Calculated properties

We ran r2SCAN+rVV10 on triclinic K2GeTe3 (space group P-1) and found that its magnetic moment is 0.00 μB/atom.
We ran r2SCAN on ReBeB4 (space group P-6m2) and found that its volume is 8.0 Å³/atom.